Simulation summary

Compound & Case & Functional & Remark & Result \\
\hline
gaseous OsOCl2 & name: dichlorooxoosmium & ωB97M-V//ωB97X-D3(BJ) & - & electronic energy of the triplet relative to the singlet 0.32 eV \\
indium gallium oxide (amorphous, 3 In per 1 Ga) & O atom (of a hydroxyl; neighbours In at 2.12 Å (which has 5 O), In at 2.23 Å (6 O), In at 2.25 Å (6 O); H at 0.984 Å; 0.98 Å from the defect) at interstitial H (charge -1; as a hydroxyl; nearest metals In at 2.6 Å, In at 2.6 Å, In at 2.6 Å, In at 2.8 Å and In at 3.1 Å) & HSE06 on r2SCAN geometries & such values missed their lab check; a learned potential made the glass; it may ionize in a larger cell; metals trap two of the electrons, and in HSE06 such forms are almost never as stable as charge +1; includes a lasting rearrangement of the glass & quadrupole coupling C_Q of ¹⁷O -6.04 MHz; field-gradient asymmetry η 0.24 \\
the gas-phase dissociative ionization e⁻ + WO(OH) → W(OH)⁺ + O + 2 e⁻ & - & r2SCAN-D4//ωB97X-D3(BJ) & not checked against measurements & thermochemical threshold energy at 0 K 15.18 eV \\
bare W(110) & reaction RuCp2 → C10H9Ru* + H* (by C-H scission; RuCp2 = bis(cyclopentadienyl)ruthenium), 1.13 nm² cell & r2SCAN+rVV10 & this method missed its lab check on barriers; crowded by its periodic images & transition-state energy (relative to the separated reactants) -3.43 eV \\